Calculated properties

formula	space group	case	method	remark	work function φ [eV]	measured
ScNiCu(110)	I4mm, #107	6.8 Å slab	DFT (PBEsol)	-	3.7	-
V2Pd5(001)	C2/c, #15	10.4 Å slab	TASK	doubtful	3.9	-
Fe (iron)	R-3m, #166	(0001) slab, 19.3 Å slab	DFT (PBEsol)	-	5.3	Fe (α): work function = 4.5 eV (Richardson value, thermionic emission)
Ag3O4 (silver(II,III) oxide)	-	film, in (010) orientation,, thickness: approx. 9 Å	AM05	-	6.0	-
NbNiSi(001)	Pnma, #62	10.5 Å slab	SG4	-	4.0	-
YCoGa(10-10)	P-62m, #189	11.9 Å slab	SOGGA	-	3.0	-
Au2In3(0001)	P6_3/mmc, #194	6.6 Å slab	r2SCAN meta-GGA	doubtful: the k-mesh, or the interpolation on it, may be too coarse	3.9	-
Cr2O3 (chromia)	Immm, #71	(010) slab, 5.8 Å slab	PBEsol+SOC	not the ground state	4.2	Cr2O3 (R-3c): work function = 5.8 eV (catalyst support, p-type)